DFT (PBEsol) gives Ba2NiAg3Si2 in P3m1 (in the unit cell of Ba2NiCu3Si2) a near-Fermi-level density of states (DOS, window half-width ≈ 0.2 eV) of 0.448 states/eV per atom, a polycrystalline Young's modulus (Hill) of 88.10 GPa, an elastic stiffness coefficient c13 of 73.96 GPa, an elastic stiffness coefficient c33 of 124.8 GPa and an elastic stiffness coefficient c44 of 21.97 GPa.

PBEsol+DMFT predicts that Pb2CoTeO6 in R-3 (+1.2% uniaxial strain along [0001]) has a long-time d-shell moment in the paramagnet (maximum over sites) of 2.857 Bohr magnetons and a largest instantaneous d-electron local moment of 2.883 Bohr magnetons.